According to DFT-HSE06, a Ti atom occupying a Sc lattice site (Ti_Sc) (site 3 of 4) in O9Sc4Y2 (space group Cm) (1 in 8) has a calculated width of the largest electronic gap close to EF of 2.678 eV, a calculated ε(lowest unoccupied) − ε(highest occupied) of 2.449 eV, a net spin magnetization integrated over the cell of 1 μB and a maximum site-projected spin moment of 0.719 μB.
According to DFT-HSE06, a neutral B monovacancy (V_B) in Al3B2Ru4 (space group P4/mmm) (36-atom cell, from the pure elements) (remark: doubtful: it includes the strain energy of another functional's geometry) has a ΔEf of 2.15 eV.